Calculated properties

1. α-cristobalite SiO<sub>2</sub>(101) surface with 4.9 single silanol groups per nm², band of the O-H stretch of OH bonded to Hf and Si (one mode per cell) at the reacting site after the step Hf-O-H* + GaMe3 → Hf-O-GaMe2* + CH4 (earlier: HfCl4 binds at O-H and loses Cl as HCl, then H2O replaces the grafted group's Cl with OH, releasing HCl (three times)), 1.6 nm² cell: r²SCAN+rVV10 (remark: such values missed their lab check in r2SCAN+rVV10; the product may have lower forms) ω<sub>harm</sub> 3647 cm⁻¹, anharmonic frequency (Morse estimate) 3453 cm⁻¹, ν̃_harm with H replaced by ²H 2655 cm⁻¹